Simulation summary

Calculations on aqueous [Ta(C6H6NO6)(OH)2(H2O)] (pentagonal bipyramidal, singlet, ligand bound by 1 amine N and 3 carboxyl O; ligand, in any protonation state: nitrilotriacetate) with B3LYP-D4/C-PCM with 12 explicit outer waters yield a mean length of the Ta–O bonds to the ligand's carboxyl donors of 2.104 Å, a mean tantalum–amine nitrogen bond length of 2.433 Å, a mean Ta–O(hydroxo) distance of 1.909 Å, an average Ta–OH₂ bond length of 2.135 Å, a number of solute–outer water hydrogen bonds with the solute as donor of 4 and a number of hydrogen bonds accepted from outer-sphere water molecules of 7.